Calculated properties

Q: What does PBE0-D3(BJ)/SMD//B3LYP-D4 give for the aqueous oxidation of the Si-C bond of Si(OH)3-CH2SiH3 (a cluster model of SiC or SiCO) by H2O2 (3 further explicit waters, etchant at 1 mol/L, multistep oxidation) (remark: this method missed its lab check; in ωB97M-V/SMD it lies below a neighboring minimum, so is no barrier from that side)?
A: The Gibbs energy of the first transition state relative to the separated reactants (Si-O forms and 2 H transfers, 25 °C) is 90.2 kJ/mol.

Q: What does PBEsol give for Y/F co-substituted polar orthorhombic HfO₂, Y at 3.12% of the cation sublattice and F at 1.56% of the anion sublattice (stress-free, one quasi-random Hf31YO63F cell, uniform polarization reversal with the polar and spacer layers swapping roles) (remark: the same calculation in r2SCAN+rVV10 missed its lab check; another path to the same state is lower; real films switch at far lower fields)?
A: The intrinsic coercive field from the path's steepest slope (forward) is 16.6 MV/cm and the intrinsic coercive field from the path's steepest slope (backward) is 15.0 MV/cm.

Q: What does LAK on r2SCAN geometries give for an O atom (bonded to 4 Zn; 2.56 Å from the defect) at interstitial H (charge -1; as H on metal; nearest metals Zn at 1.7 Å, Zn at 1.7 Å, Zn at 2.5 Å, Zn at 2.7 Å and Zn at 2.8 Å) in amorphous In-Zn mixed oxide with a molar In-to-Zn ratio of 1:3 (remark: such values missed their lab check; a learned potential made the glass; usually not the lowest form at this charge)?
A: The quadrupole coupling C_Q of ¹⁷O is 2.28 MHz.

Q: What does RPBE//r2SCAN+rVV10 give for the etch reaction CuI(s) + TMEDA(g) → CuI(TMEDA)(g) (TMEDA = tetramethylethylenediamine) of bulk solid CuI (F-43m) (remark: only r2SCAN+rVV10 has a lab check's verdict)?
A: The overall reaction energy per atom removed is -0.01 eV.

Q: What does r2SCAN give for the 11 O atoms (those within 4 Å of the defect) at an O vacancy holding one H (charge -1; as H on metal; the missing O was bonded to 3 In; nearest metals In at 1.6 Å, In at 2.1 Å, Ga at 3.1 Å, In at 3.5 Å and In at 3.6 Å) in amorphous In-Ga mixed oxide with a molar In-to-Ga ratio of 1:1 (remark: not checked against measurements; a learned potential made the glass; it may ionize in a larger cell; metals trap two of the electrons, and in HSE06 such forms are almost never as stable as charge +1; without the cell's charged background, about 0.2 eV higher per unit of positive charge)?
A: The mean initial-state O 1s binding-energy shift (relative to the same atoms without the defect) is -0.12 eV.

Q: What does LAK on r2SCAN geometries give for a Zn atom (with a share of the trapped electrons; neighbours O at 1.93, 1.95 and 2.13 Å; nearest metal In at 2.64 Å; 1.68 Å from the defect) at an O vacancy (charge 0; the missing O was bonded to 3 In and 1 Zn; nearest metals Zn at 1.7 Å, In at 2.1 Å, In at 2.1 Å, In at 2.6 Å and In at 3.5 Å) in non-crystalline In–Ga–Zn oxide with [In]:[Ga]:[Zn] = 2:1:1 (remark: such values missed their lab check; a learned potential made the glass)?
A: The quadrupole coupling C_Q of ⁶⁷Zn is 19.3 MHz and the field-gradient asymmetry η is 0.18.

Q: What does rev-vdW-DF2 give for the reaction cyclo[C(CH2CH3)(O)CHCHCHCHCH]* + O* → cyclo[C(CH2CH3)(O)CCHCHCHCH]* + OH* on Mo(321) (remark: not checked against measurements)?
A: The reaction energy (each species adsorbed separately) is 0.47 eV.

Q: What does HSE06 give for an N vacancy near the interface of pseudomorphic Al0.25Ga0.75N on GaN(0001) (1.6 Å into the Al0.25Ga0.75N from interface 2, the N face, (000-1), of GaN against Al0.25Ga0.75N, at a site bonded to 1 Al + 3 Ga) (remark: one site in one model; this method missed its lab check)?
A: The transition level above valence band of GaN (+3/+1) is 0.44 eV, the transition level below conduction band of GaN (+3/+1) is 2.77 eV, the transition level above valence band of Al0.25Ga0.75N (+3/+1) is 0.67 eV, the transition level below conduction band of Al0.25Ga0.75N (+3/+1) is 3.04 eV, the transition level above valence band of GaN (+1/0) is 3.12 eV and the transition level below conduction band of GaN (+1/0) is 0.09 eV.

Task: estimate the HSE06 on r2SCAN geometries result for an O atom (bonded to 2 In and 2 Zn; to 1 In and 3 Zn without the defect; 3.61 Å from the defect) at an O vacancy holding one H (charge -1; as H on metal; the missing O was bonded to 1 In and 3 Zn; nearest metals Zn at 1.6 Å, Zn at 1.8 Å, In at 2.0 Å, Zn at 2.1 Å and Zn at 3.5 Å) in amorphous In-Ga-Zn oxide (In:Ga:Zn = 1:1:4) (remark: such values missed their lab check; a learned potential made the glass; it may ionize in a larger cell; metals trap two of the electrons, and in HSE06 such forms are almost never as stable as charge +1).
Answer: quadrupole coupling C_Q of ¹⁷O -1.52 MHz

Task: estimate the LAK on r2SCAN geometries result for an O atom (bonded to 3 In and 1 Zn; 3.85 Å from the defect) at an O vacancy holding two H (charge 0; as two H on metals; the missing O was bonded to 2 In and 1 Ga; nearest metals Ga at 1.7 Å, In at 2.0 Å, In at 2.4 Å, Ga at 3.3 Å and Zn at 3.8 Å) in underdense amorphous InGaZnO₄ of density 4.75 g/cm³ (remark: such values missed their lab check; a learned potential made the glass).
Answer: quadrupole coupling C_Q of ¹⁷O 1.41 MHz

Q: What does transition-state theory on optB88-vdW//r2SCAN+rVV10 give for the reaction O-H* + Hf(NMe2)4 → O-Hf(NMe2)3* + HNMe2 (Hf(NMe2)4 = tetrakis(dimethylamido)hafnium) at a full inhibitor layer of bis(dimethylamino)dimethylsilane (bound by SiMe2(NMe2)2 + H* → SiC4H12N* + C2H7N; 1.8 per nm²) on amorphous Al₂O₃ with 7.2 OH/nm² (1.11 nm² cell, gas at 10 Pa) (remark: not checked against measurements; one patch of a glass that a learned potential made; the slab has a lower form; the top may be a constrained point on the way into the layer; with estimated vibrations)?
A: The Arrhenius activation energy of the reaction from the adsorbed state (250 °C) is 0.31 eV, the log10 of the rate constant of the reaction from the adsorbed state in s⁻¹ (250 °C) is 5.2, the log10 of the reverse rate constant in s⁻¹ (250 °C) is 5.3 and the log10 of the reaction probability per collision (250 °C) is -6.8.

Q: What does r2SCAN with semicore states give for an O atom (bonded to 2 In and 2 Zn at 1.95 to 2.30 Å) in non-crystalline In–Ga–Zn oxide with [In]:[Ga]:[Zn] = 3:1:2 (defect-free, quenched sample 3) (remark: such values missed their lab check; a learned potential made the glass; the sign means little, as η is near 1)?
A: The quadrupole coupling C_Q of ¹⁷O is 2.53 MHz.

Q: What does optB88-vdW//rev-vdW-DF2 give for breakdown of CHNH already adsorbed on Al/Rh-terminated RhAl(110) into CH* and NH* (remark: not checked against measurements)?
A: The reaction energy (each species adsorbed separately) is 0.12 eV.

Task: estimate the harmonic transition-state theory on r2SCAN+rVV10//rev-vdW-DF2 result for the reaction SiH2N(C(CH3)(NCH3))(CH3)* → SiHN(C(CH3)(NCH3))(CH3)* + H* on Ni(111) (remark: the same calculation in rev-vdW-DF2 missed its lab check on barriers).
Answer: log10 of the forward rate constant in s⁻¹ (200 °C) 12.1, log10 of the forward rate constant in s⁻¹ (300 °C) 12.2, log10 of the forward rate constant in s⁻¹ (400 °C) 12.2 and log10 of the backward rate constant in s⁻¹ (300 °C, per site at unit coverages) 10.1

Task: estimate the r2SCAN+rVV10 result for a short-circuited Ag(001)/KNbO₃(001)/Ag(001) capacitor with a tetragonal P4mm film (16 cation planes thick, ending in NbO2 below and KO above, fcc Ag strained to fit the film, abrupt single-domain model, polarized toward the top interface, planes counted from the interface that the polarization points away from) (remark: not checked against measurements).
Answer: density of states at the Fermi level in cation plane 13 0.00011 per eV per cation, density of states at the Fermi level in cation plane 14 2.4e-05 per eV per cation, density of states at the Fermi level in cation plane 15 0.0024 per eV per cation and density of states at the Fermi level in cation plane 16 0.012 per eV per cation

Task: estimate the PBEsol ΔSCF on r2SCAN geometries result for a Ti–vacancy defect pair (Ti_Hf–V_O) in monoclinic HfO₂ (P2₁/c) (charge +2, on the O site with 3 Hf at 2.04 to 2.14 Å, atom: Ti with 6 O at 1.90 to 2.24 Å, part of the defect) (remark: such values missed their lab check, which had only other elements; less sure, as charge may have moved towards the hole).
Answer: core-level Ti 2p binding-energy shift (relative to Ti on Hf's site at charge 0) 0.43 eV

Task: estimate the TASK on r2SCAN+rVV10 geometries result for a shorted thin-film capacitor of wurtzite-structured Al₀.₆₇Sc₀.₃₃N(0001) with N-terminated TiN(111) as top and bottom electrodes (8 cation planes thick, ordered alloy with zigzag chains of the rarer cation, rock-salt TiN strained to fit the film, abrupt single-domain model) (remark: the same calculation in r2SCAN+rVV10 missed its lab check; the electrode is strained by up to 5.6%; includes any change in the interface's bonding).
Answer: change in the electron barrier on polarization switching (pointing away from the electrode minus toward it) -0.08 eV

Q: What does r2SCAN give for a Ti–H defect pair (Ti_Si–Hᵢ) in beta-Si₃N₄ (P6₃/m) (charge -2, Cs symmetry, local vibrational mode: the 2nd highest of 7)?
A: The share of the mode's kinetic energy (on the defect's H) is 0.92, the share of the mode's kinetic energy (on an N 2.14 Å from the defect's H, the higher in share of 2 such) is 0.03, the share of the mode's kinetic energy (on an N 2.14 Å from the defect's H, the lower in share of 2 such) is 0.03 and the angle of the motion from the c axis (for the defect's H) is 1 degrees.

Task: estimate the ωB97X-D3(BJ) result for gaseous RuH2Cl2⁺ (quartet, rearranged, cation of: dichlorodihydridoruthenium).
Answer: zero-point energy 0.452 eV, lowest harmonic wavenumber 52 cm-1 and highest harmonic wavenumber 2905 cm-1

Q: What does ωB97M-V/C-PCM//B3LYP-D4 give for the oxidation by aqueous H₂O₂ of the Si–Si bond in silicon modeled as a Si(SiH₃)₂(OH)–SiH₃ cluster (no further explicit waters, etchant at 1 mol/L, one-step oxidation) (remark: this method missed its lab check; a closed shell was kept, though an open one is lower; probably too high, as this functional overestimates saddles with a long O-O bond)?
A: The Gibbs energy barrier at 25 °C (largest rise from the reactants or any minimum reached first) is 150.6 kJ/mol and the log10 of the Eyring rate per bond in s⁻¹ (25 °C, 1 mol/L of etchant) is -13.6.

Q: What does harmonic transition-state theory on r2SCAN+rVV10//rev-vdW-DF2 give for bond scission in adsorbed NHNH to give 2 NH* on Ru(0001) (remark: the same calculation in rev-vdW-DF2 missed its lab check on barriers)?
A: The log10 of the forward rate constant in s⁻¹ (200 °C) is 5.9, the log10 of the forward rate constant in s⁻¹ (300 °C) is 7.2, the log10 of the forward rate constant in s⁻¹ (400 °C) is 8.1, the log10 of the backward rate constant in s⁻¹ (300 °C, per site at unit coverages) is -14.3 and the log10 of the reaction probability per collision from the gas (300 °C) is 0.0.

Q: What does HSE06 give for a vacancy on the Ga sublattice (V_Ga) in GaP (in its lowest form at each charge) (remark: it may have changed its form; not checked against measurements)?
A: The transition level above the valence band top at -2% biaxial strain in the (001) plane in the most favourable orientation (-2/-3) is 1.081 eV.

Q: What does HSE06 on r2SCAN+rVV10 geometries give for polar orthorhombic (Pca21) HfO2 with Ce on 6.25% of the cation sites ((111) film at +3% biaxial strain, one quasi-random Hf30Ce2O64 cell, uniform polarization reversal with oxygen crossing the cation planes, through Pbcm)?
A: The calculated band gap (at the transition state) is 3.69 eV.

Q: What does r2SCAN ΔSCF on r2SCAN+rVV10 geometries give for an N atom (in N2O; bonded to N, and to C of the surface; accepting an H bond from O) of reacted N2O (turned into CH3N2O (with CH3 from the slab, on Si)) on α-cristobalite SiO₂(101) with OSiMe3 and OH coverages of 2.4 and 2.4 nm⁻² (coverage 0.61 per nm²) (remark: not checked against measurements; one of several forms of this termination; other products may be lower)?
A: The initial-state part of the N 1s shift (relative to N bonded to N in gaseous N2O) is -1.19 eV.